Simulation summary

Crystal, Symmetry, Method, Remark, Energy of formation [eV/atom]
Ta2AuAl, I4/mmm, DFT (PBEsol), -, -0.26
Ga₄YLaCa₂Si₂Ge₂, #12, r²SCAN+SOC, doubtful: it includes the strain energy of another functional's geometry, -0.65